First-principles data

Within rev-vdW-DF2, SiH2N(C(CH3)(NCH(CH3)2))(CH(CH3)2) bound to the (0001) facet of Co is found to have a longest Si-H bond length within the adsorbate of 1.70 Å. Within PBEsol at r2SCAN's lattice, Si on Ga's site next to a vacancy of O in InGaZnO4 (P2/m) (Ga and Zn ordered in rows, charge +1, C1 but nearly Cs symmetry) is found to have a mean distance from Si to 4 O neighbours (for the defect's Si) of 1.656 Å. Within RPBE on rescaled rev-vdW-DF2 geometries, B/Cu(111) (B at 2.0 at./nm², strongest binding site) (remark: the same calculation in rev-vdW-DF2 missed its lab check on pure metals) is found to have an adsorption energy (B taken from gaseous BH3 minus 3/2 H2, negative if exothermic) of 1.21 eV. The reaction Si-H + HF → Si-F + H2 of one molecule with one Si-H bond in hydrogenated amorphous silicon carbide (SiC:H) with 42% H (modelled as Si40C44H60) (at one 1.49 Å bond picked as typical, with the attacked Si bonded to 2 H and 2 C, and the leaving H to 1 Si) was studied in transition-state theory on r2SCAN+rVV10 (remark: not checked against measurements; the glass is a bond-switching model; no tunnelling or back reaction), where its log10 of the prefactor in s⁻¹ (including the zero-point term, 25 °C) equals 13.7, its log10 of the rate constant in s⁻¹ (once the molecule is beside the bond, 400 °C) equals 0.3, its log10 of the rate per bond in s⁻¹ (in equilibrium with the gas at 1 bar, 400 °C) equals -3.6, its log10 of the prefactor in s⁻¹ (including the zero-point term, 400 °C) equals 13.1, its log10 of the rate constant in s⁻¹ (once the molecule is beside the bond, 900 °C) equals 5.5 and its log10 of the rate per bond in s⁻¹ (in equilibrium with the gas at 1 bar, 900 °C) equals 0.5. Within PBEsol ΔSCF on r2SCAN+rVV10 geometries, a Ga atom (in C4H10Ga; bonded to 2 C, and to 2 Ni and Al of the surface) of reacted GaEt3 (split into C4H10Ga (on Al and Ni) and C2H5 (on Al and Ni)) on clean NiAl(110) surface (at a coverage of 1.08/nm²) (remark: its lab check passed, but had no case like this; its calibration, in a metal, may not carry over; other products may be lower) is found to have a core-level Ga 2p3/2 binding energy (from the Fermi level, calibrated to one measured line) of 1116.03 eV. Within HSE06 ΔSCF on r2SCAN+rVV10 geometries, a C atom (bonded to 2 C and N) of intact adsorbed aniline on am-Al2O3 with a surface F concentration of 7.2 at./nm² (at a coverage of 0.90/nm²) (remark: not checked against measurements; one small patch, and a learned potential made the glass; the surface is metastable, as it has a lower form; a bond of the surface opens) is found to have a core-level C 1s binding-energy shift (relative to C bonded to N and 2 C in gaseous aniline) of 0.91 eV. The reaction O-H* + Ru(tmm)(CO)3 → O-Ru(CO)3(tmm·H)* (Ru(tmm)(CO)3 = tricarbonyl(trimethylenemethane)ruthenium) at a full inhibitor layer of (dimethylamino)trimethylsilane (bound by SiMe3(NMe2) + H* → SiC3H9* + C2H7N; 0.7 per nm²) on methylated amorphous SiO2 (a model of SiOCH), with 2.8 Si-CH3 and 1.4 OH per nm² (1.45 nm² cell, gas at 10 Pa) was studied in transition-state theory on optB88-vdW//r2SCAN+rVV10 (remark: not checked against measurements; one patch of a glass that a learned potential made; the product can fall back, so it assumes a further step that takes 1 s; the slab may have a lower form; with estimated vibrations), where its log10 of the net rate per site in s⁻¹, ignoring competing reactions (150 °C) equals -16.3, its log10 of the net rate per site in s⁻¹, ignoring competing reactions (250 °C) equals -15.9 and its log10 of the net rate per site in s⁻¹, ignoring competing reactions (350 °C) equals -15.6. Within scalar-relativistic CCSD(T), an isolated system of one neutral manganese atom and one neutral indium atom (lowest-energy state found, separate α and β spatial orbitals) (remark: unlike r2SCAN's) is found to have a net number of unpaired spins (0.3 Å apart) of 0.00, a net number of unpaired spins (1.2 Å apart) of 0.00 and a net number of unpaired spins (1.3 Å apart) of 0.00. Within r2SCAN-D4//ωB97X-D3(BJ), the gas-phase dissociative electron attachment e⁻ + Sn(CH2SiMe3)Cl3 → SnCl3 + CH2SiMe3⁻ (remark: not checked against measurements) is found to have a thermochemical threshold energy at 0 K of 2.01 eV. Within PBEsol + Boltzmann transport with a constant mean free path, LiSn (P2/m) (r2SCAN structure, axes b < a < c) (remark: the same calculation in r2SCAN missed its lab check; so anisotropic that a polycrystal's value can lie far from the mean) is found to have an ordinary weak-field Hall coefficient at 295 K (negative if electron-like) (averaged over directions) of 0.865 ×10⁻¹⁰ m³/C. The reaction Si-O + H2O → Si-OH + H-O of one molecule with one Si-O bond in non-crystalline HfSiO4 (one bond chosen for product stability, 1.68 Å long, coordination 4 O at the attacked Si and 2 Si at the leaving O, angle at that O 130°) was studied in r2SCAN+rVV10 (remark: not checked against measurements; a learned potential made the glass; other bonds change too; the search is unsure in glasses with a metal), where its energy of the molecule beside the bond before it reacts (relative to the free gas and the empty glass) equals -1.27 eV. Within LDA on r2SCAN+rVV10 geometries, substitutional O on the N site at the 180° domain wall lying in the (10-10) plane of wurtzite AlN (zigzag IDB*, +2% biaxial strain perpendicular to c, q = +1, 93 Å² of wall per defect) (remark: not checked against measurements; uncorrected for its images' field, which can attract the wall) is found to have a binding energy to the wall (positive if they attract) of 0.114 eV and a size of its energy difference between the two domains of 0.000 eV. Within optB88-vdW//rev-vdW-DF2, CH3NH2 adsorbed on Ru(10-11) (remark: the same calculation in rev-vdW-DF2 missed its lab check on binding energies) is found to have a harmonic free energy of adsorption at 10 Pa (200 °C) of -0.20 eV, a harmonic free energy of adsorption at 10 Pa (300 °C) of 0.04 eV and a harmonic free energy of adsorption at 10 Pa (400 °C) of 0.27 eV. Within self-consistent HSE06 on r2SCAN+rVV10 geometries, a slab of Pca2_1 HfO2(001) in contact on both sides with the Si face of short-circuited NiSi2(001) electrodes (8 cation layers thick, fluorite-type NiSi2 strained to match the film, abrupt interfaces, single domain, polarization relative to cubic fluorite) (remark: not checked against measurements; the electrode is strained by up to 6.7%; an electrode reconstructed; a hybrid is unreliable in the metal) is found to have an out-of-plane electric field in the film (negative if it opposes the polarization) of -2.3 MV/cm. Within HSE06 on r2SCAN geometries, an O atom (bonded to 1 Ga and 2 Zn; 3.56 Å from the defect) at interstitial H (charge +1; as a hydroxyl; nearest metals Ga at 2.4 Å, Zn at 2.6 Å, In at 2.6 Å, Ga at 3.1 Å and Ga at 3.5 Å) in non-crystalline In–Ga–Zn oxide with [In]:[Ga]:[Zn] = 1:1:4 (remark: such values missed their lab check; a learned potential made the glass) is found to have a quadrupole coupling C_Q of ¹⁷O of 5.37 MHz. the gas-phase ligand exchange Cu(dmap)2 + Si2H6 → CuH(dmap) + CH3N(CH3)CH2CH(CH3)OSiH2SiH3 (dmap: 1-dimethylamino-2-propoxide) was studied in ωB97X-D3(BJ), where its Cu-H distance (new bond in the first product) equals 1.52 Å, its Cu-H Mayer bond order (new bond in the first product) equals 0.94, its Hirshfeld charge on the Cu in the first product equals 0.47 e, its Si-O distance (new bond in the second product) equals 1.65 Å, its Si-O Mayer bond order (new bond in the second product) equals 1.12 and its Hirshfeld charge on the Si at the reaction site in the second product equals 0.28 e.